The initial uptake of bis(cyclopentadienyl)dimethylhafnium with no inhibitor on clean Cu(111) vs. amorphous Ta₂O₅ with 4.7 OH/nm² (precursor at 10 Pa) was studied in transition-state theory on optB88-vdW//r2SCAN+rVV10 (no better than guessing on published processes) (remark: r2SCAN+rVV10 missed its lab check on sticking probabilities; first steps on ideal surfaces, not a film's selectivity; one patch of a glass that a learned potential made; the limits are for a further step that takes 1 s or no time; the slab has a lower form; this approach missed its lab check on selectivity; uptake on Cu(111) may be too high; uptake on Ta2O5 may be too high), where its minimum log10 ratio of the uptake rate on Cu(111) to that on Ta₂O₅ at 150 °C equals -11.8, its minimum log10 ratio of the uptake rate on Cu(111) to that on Ta₂O₅ at 250 °C equals -10.9, its minimum log10 ratio of the uptake rate on Cu(111) to that on Ta₂O₅ at 350 °C equals -10.1, its upper limit of the log10 uptake-rate ratio Cu(111)/Ta₂O₅ at 150 °C equals -6.1, its upper limit of the log10 uptake-rate ratio Cu(111)/Ta₂O₅ at 250 °C equals -6.1 and its upper limit of the log10 uptake-rate ratio Cu(111)/Ta₂O₅ at 350 °C equals -6.0.